Computed values

When the reaction Al(hfac)I* → AlI* + hfac* on Al-terminated θ-CuAl2(001) (hfac: hexafluoroacetylacetonate) is calculated with r2SCAN+rVV10//rev-vdW-DF2 (remark: this method puts whole depositions too far uphill; the surface itself rearranges), the reaction energy (each species adsorbed separately) is 0.38 eV. We ran RPBE//rev-vdW-DF2 on SiH$_{2}$Br* dissociation into SiH$_{2}$* and Br* on the Si-terminated C49-TiSi$_{2}$(021) surface (a < c < b) (remark: not checked against measurements) and found that its reaction energy (each species adsorbed separately) is -0.19 eV. When the etch step NF3(g) → F (on 1 Si) + NF2 (on 1 Si) (NF3 breaking its N-F bond) on unpassivated Si(100) surface, p(2×2) reconstruction with buckled dimers (surface area of 1.18 nm² per cell) is calculated with RPBE//r2SCAN+rVV10 (remark: not checked against measurements; its electronic state is in doubt), the reaction energy (from the separated reactants to the product, at the best site found) is -3.84 eV. We ran RPBE//rev-vdW-DF2 on the surface step CH$_{2}$CHO* + O* → CHCHO* + OH* on the (321) face of molybdenum (remark: not checked against measurements) and found that its reaction energy (each species adsorbed separately) is 0.20 eV. When decomposition of surface-bound BHOC(CH$_{3}$)(CHC(CH$_{3}$)(O)) to adsorbed acetylacetonate and adsorbed BH on rhodium (111) (acac: acetylacetonate) is calculated with RPBE//rev-vdW-DF2 (remark: not checked against measurements), the reaction energy (each species adsorbed separately) is 0.57 eV. When the loss of one H atom from adsorbed CCHCHCHCC to the Ru(10$\bar{1}$5) surface, leaving CCHCCHCC* and H* is calculated with optB88-vdW//rev-vdW-DF2 (remark: not checked against measurements), the reaction energy (each species adsorbed separately) is 0.65 eV. We ran r2SCAN+rVV10 on the reaction ethanedithiol → S* + C2H4* + S* + H* + H* (in which further bonds part too; ethanedithiol = 1,2-ethanedithiol) on bare W(110) (1.13 nm² cell) (remark: not checked against measurements; other bonds change too) and found that its reaction energy (from the separated reactants to the adsorbed products, with the surface annealed) is -9.60 eV. When decomposition of adsorbed CCH$_{2}$CH$_{2}$CCCH$_{2}$CHC to adsorbed CH$_{2}$CCCH$_{2}$CHC and adsorbed CH$_{2}$C on the Ir(211) surface is calculated with optB88-vdW//rev-vdW-DF2 (remark: not checked against measurements), the reaction energy (each species adsorbed separately) is 0.14 eV. We ran RPBE//rev-vdW-DF2 on the reaction Ni(tmeda)* → Ni(CH3N(CH3)CH2CHN(CH3)CH3)* + H* on Si-terminated NiSi2(111) (tmeda: tetramethylethylenediamine) (remark: this method puts whole depositions too far uphill) and found that its reaction energy (each species adsorbed separately) is 0.30 eV. When the reaction [C2H3O2]* + RuCpEt(CO)2 → [C2H3O2]Ru(C5H5)Et(CO)* + CO (RuCpEt(CO)2 = dicarbonyl(cyclopentadienyl)(ethyl)ruthenium) at a full inhibitor layer of acetic acid (bound by AcOH + OH* → C2H3O2* + H2O; 0.7 per nm²) on methylated amorphous SiO$_{2}$ with 2.8 × 10¹⁴ Si-CH$_{3}$/cm² and 1.4 × 10¹⁴ OH/cm² (SiOCH model) (A = 1.45 nm² per cell) is calculated with ωB97M-V//r2SCAN+rVV10 (remark: not checked against measurements; one patch of a glass that a learned potential made; the slab may have a lower form), the reaction energy (from the separated reactants to the adsorbed products) is 1.01 eV and the reaction energy (from the separated reactants to the separated products) is 1.24 eV. We ran rev-vdW-DF2//r2SCAN+rVV10 on the etch step F2(g) → 2 F (together on the site's own Si), with the surface's Ge-Si and Si-H parted (the first reaction of F2 near the Si-Ge dimer bond of (*Ge)2(*GeH)SiH) on Si0.5Ge0.5(100)-(2×1), with one H on each dimer atom (at a site where one Ge atom starts bonded to H at 1.54, Si at 2.40, Si at 2.41, Si at 2.44 Å, 1.22 nm² cell) (remark: not checked against measurements; one random arrangement of the alloy; other bonds change too) and found that its reaction energy (from the separated reactants to the product) is -6.97 eV. When the reaction Al-O + NH3 → Al-NH2 + H-O of one molecule with one Al-O bond in vitreous Zr$_{2}$Al$_{2}$O$_{7}$ (one scissile bond (1.85 Å, chosen for a low TS), attacked Al center bound to 5 O, leaving-group O to 1 Al and 3 Zr at 91°, 101° and 110° to the scissile bond) is calculated with r2SCAN+rVV10 (remark: this method missed its lab check on reaction energies; a learned potential made the glass; other bonds change too; the search is unsure in glasses with a metal; the attacked bond doesn't fully break), the reaction energy (from the free gas and the empty glass, negative if favourable) is 0.71 eV. We ran optB88-vdW//rev-vdW-DF2 on the loss of one I atom from adsorbed CH$_{3}$I to the Cu(111) surface, leaving CH$_{3}$* and I* (remark: not checked against measurements) and found that its reaction energy (each species adsorbed separately) is -0.91 eV. We ran optB88-vdW//rev-vdW-DF2 on AlBrCl* → AlBr* + Cl* on the Al-terminated Al$_{3}$Ta(110) surface (remark: this method puts whole depositions too far uphill; the surface itself rearranges) and found that its reaction energy (each species adsorbed separately) is 0.47 eV. We ran r2SCAN+rVV10//rev-vdW-DF2 on the reaction CH$_{3}$OH* → CH$_{3}$* + OH* on Si-terminated IrSi(011) (axes b < a < c) (remark: not checked against measurements) and found that its reaction energy (each species adsorbed separately) is -1.88 eV. When the etch step (*N)2SiF2 + H2O(g) → (*N)SiF2(OH) + *NH (H2O breaking the Si-N back bond; once the site has reacted with 1 HF) on a-Si$_{3}$N$_{4}$ surface at coverages of 4.3 nm⁻² for NH$_{2}$ and 4.3 nm⁻² for NH (Si site with initial bond lengths Si-F 1.59, 1.61 Å and Si-N 1.73, 1.75 Å, breaking the 1.73 Å bond, 1.16 nm² cell) is calculated with rev-vdW-DF2//r2SCAN+rVV10 (remark: not checked against measurements; its edge-sharing tetrahedra may be unusually reactive; one patch of a glass that a learned potential made; one site of one small amorphous model; the surface is metastable, as it has a lower form), the reaction energy (from the separated reactants to the product) is 0.72 eV. When the reaction HfCl4 → HfCl3* + Cl* at a full inhibitor layer of aniline (bound by aniline + OH* → C6H6N* + H2O; 3.8 per nm²), less one molecule per cell, on Ru(0001) surface covered by disordered RuO$_{2}$ with 3.8 OH/nm² (Ru native-oxide model) (A = 1.57 nm² per cell) is calculated with rev-vdW-DF2//r2SCAN+rVV10 (remark: not checked against measurements; its electronic state is in doubt; one patch of a glass that a learned potential made), the reaction energy (from the separated reactants to the adsorbed products) is -2.41 eV. When CHNH$_{2}$* dissociation to CNH$_{2}$* + H* on the Ti$_{5}$Si$_{3}$(0001) surface exposing both Si and Ti is calculated with RPBE//rev-vdW-DF2 (remark: not checked against measurements; the program warned about an electronic state; its magnetic state may differ from rev-vdW-DF2's), the reaction energy (each species adsorbed separately) is -0.81 eV. We ran r2SCAN+rVV10//rev-vdW-DF2 on the reaction Ni(dmap)* + H* → Ni* + Hdmap* on Al/Ni-terminated NiAl(110) (Hdmap: 1-dimethylamino-2-propanol, dmap: 1-dimethylamino-2-propoxide) (remark: this method puts whole depositions too far uphill) and found that its reaction energy (each species adsorbed separately) is 1.56 eV. When the surface reaction MoO$_{2}$(NH)Br(ads) → MoO$_{2}$Br(ads) + NH(ads) on Mo/N-terminated β-Mo$_{2}$N(001) is calculated with optB88-vdW//rev-vdW-DF2 (remark: this method puts whole depositions too far uphill; the program warned about an electronic state), the reaction energy (each species adsorbed separately) is 0.10 eV. We ran HSE06-D3(BJ)//r2SCAN+rVV10 on the reaction [CH3S]* + MoO2Cl2 → Cl* + [CH3S]MoO2Cl at a full inhibitor layer of methanethiol (bound by MeSH + OH* → CH3S* + H2O; 4.5 per nm²) on amorphous Al$_{2}$O$_{3}$ with 7.2 OH/nm² (A = 1.11 nm² per cell) (remark: not checked against measurements; one patch of a glass that a learned potential made; the slab has a lower form) and found that its reaction energy (from the separated reactants to the adsorbed products) is -1.13 eV and its reaction energy (from the separated reactants to the separated products) is -0.27 eV. We ran ωB97M-V//r2SCAN+rVV10 on the reaction O-H* + O-Hf(OMe)3* → (O)2Hf(OMe)2* + MeOH (later ligand exchange; following O-H* + Hf(OMe)4 → O-Hf(OMe)3* + MeOH; the grafted Hf is bonded to two O of the surface) on monoclinic HfO$_{2}$($\bar{1}$11) with hydroxyl coverages of 2.3 OH/nm² (terminal) and 2.3 OH/nm² (bridging) (A = 1.31 nm² per surface cell) (remark: not checked against measurements) and found that its reaction energy (to the separated products) is 3.71 eV, its reaction energy (to the separated products, at the best site found) is 2.26 eV, its reaction energy (to the adsorbed products, before desorption) is 2.00 eV and its desorption energy of the gaseous product is 1.71 eV. When the reaction Ge-O + HF → Ge-F + H-O of one molecule with one Ge-O bond in amorphous GeO2 (at one 1.76 Å bond picked as typical, with the attacked Ge bonded to O at 1.74, O at 1.76, O at 1.76 and O at 1.77 Å, and the leaving O to 2 Ge at an angle of 126° to the bond) is calculated with r2SCAN on r2SCAN+rVV10 geometries (remark: the same calculation in r2SCAN+rVV10 missed its lab check on reaction energies; a learned potential made the glass; the attacked bond doesn't fully break), the reaction energy (from the free gas and the empty glass, negative if favourable) is 0.07 eV. When the reaction CH3* + H* → CH2* + H2(g) (elimination from an adsorbed fragment; the group's H leaves with the other site's H) at two bonded surface atoms (Ga-CH3 and N-H) on otherwise clean GaN(10$\bar{1}$0) surface (A = 1.32 nm² per surface cell) is calculated with HSE06-D3(BJ)//r2SCAN+rVV10 (remark: not checked against measurements), the reaction energy (to the separated products, at the best site found) is 2.75 eV. We ran rev-vdW-DF2 on r2SCAN+rVV10 geometries on the reaction Ti-O + H2O → Ti-OH + H-O of one molecule with one Ti-O bond in vitreous TiO$_{2}$ (local geometry of one bond selected for a low transition state: length 1.88 Å, Ti–O–Ti angles involving it 101° and 127°, 5 O nearest neighbours at the attacked Ti, 3 Ti at the leaving O) (remark: the same calculation in r2SCAN+rVV10 missed its lab check on reaction energies; a learned potential made the glass; other bonds change too; the search is unsure in glasses with a metal; the attacked bond doesn't fully break) and found that its reaction energy (from the free gas and the empty glass, negative if favourable) is -0.38 eV. We ran RPBE//r2SCAN+rVV10 on the etch step HCl(g) → Cl (on 4 Ni) + H (on 2 Ni) (HCl breaking its H-Cl bond) on clean Ni(100) (surface area of 0.96 nm² per cell) (remark: not checked against measurements) and found that its reaction energy (from the separated reactants to the product) is -1.38 eV. When the reaction Si-C + H2O → Si-OH + H-C of one molecule with one Si-C bond in amorphous Si$_{46}$N$_{32}$C$_{26}$H$_{28}$ (SiCN:H, [H] = 21 at.%) (single typical site: bond length 1.9 Å, Si under attack with 2 N and 2 C neighbors, departing C with 2 H and 2 Si neighbors and angles to the bond of 107°, 110° and 112°) is calculated with r2SCAN on r2SCAN+rVV10 geometries (remark: the same calculation in r2SCAN+rVV10 missed its lab check on reaction energies; the glass is a bond-switching model; this glass's gap and easiest reactions may be those of defects), the reaction energy (from the free gas and the empty glass, negative if favourable) is -0.44 eV. When the reaction Ti(CH3CH(CH3)O)* → Ti(CH3C(CH3)O)* + H* on Al-terminated γ-TiAl(110) is calculated with r2SCAN+rVV10//rev-vdW-DF2 (remark: this method puts whole depositions too far uphill; the energy of spin polarization is rev-vdW-DF2's; the slab's lower magnetic state isn't used), the reaction energy (each species adsorbed separately) is -0.04 eV. When the reaction [C4H7O]* + MoO2Cl2 → Cl* + [C4H7O]MoO2Cl* at a full inhibitor layer of butanal (bound by butanal → C4H7O* + ½ H2; 5.6 per nm²) on clean TiN(100) (A = 1.78 nm² per cell) is calculated with r2SCAN+rVV10 (remark: not checked against measurements), the reaction energy (from the separated reactants to the adsorbed products) is -1.61 eV. When decomposition of adsorbed Co(CH$_{2}$CCH$_{2}$)(CO)$_{2}$ to adsorbed Co(CO)$_{2}$ and adsorbed CH$_{2}$CCH$_{2}$ on the Co(0001) surface is calculated with optB88-vdW//rev-vdW-DF2 (remark: this method puts whole depositions too far uphill; the program warned about an electronic state), the reaction energy (each species adsorbed separately) is 0.15 eV. We ran optB88-vdW//rev-vdW-DF2 on the splitting of surface-bound HCl into adsorbed chlorine and hydrogen atoms on Al/Ir-terminated IrAl(110) (remark: not checked against measurements) and found that its reaction energy (each species adsorbed separately) is -1.32 eV. When the reaction Si-H + CH3OH → Si-OCH3 + H2 of one molecule with one Si-H bond in hydrogenated amorphous silicon nitride (SiN:H) with 20% H (modelled as Si44N62H26) (mean over 3 typical bonds) is calculated with PBE0-D3(BJ) on r2SCAN+rVV10 geometries (remark: the same calculation in r2SCAN+rVV10 missed its lab check on reaction energies; the glass is a bond-switching model), the reaction energy (from the free gas and the empty glass, with the by-product removed to the gas, negative if favourable) is -0.55 eV.